DFT results

tetragonal AgCuSb (001) (P4/nmm), thickness t = 12.6 Å / HSE06 (remark: doubtful: it includes the strain energy of another functional's geometry) / specific surface energy: 0.47 J m-2
P4N6O (Pnnm), (010) surface, 3.4 Å film / PET-OMAD-S (machine-learned potential) / specific surface energy: 1.30 J m-2